First-principles data

Formula & Symmetry & System & Method & Remark & Initial-state Zr 3d core-level binding energy shift relative to the pristine crystal for an atom 3.9 Å from the defect center [eV] \\
\hline
monoclinic zirconium(IV) oxide & P2$_{1}$/c & Os at the Zr position, charge -2 & r2SCAN & such values missed their lab check, which had only other elements & -0.64 \\